{"formula": "CdFeCoSb₂P₆O₂₄", "sg": "R3", "xc": "GGA-PBE", "remark": "doubtful", "formation energy referenced to the R3̄ phases of CdFe₂Sb₂P₆O₂₄ and CdCo₂Sb₂P₆O₂₄ [meV per atom]": 0.768}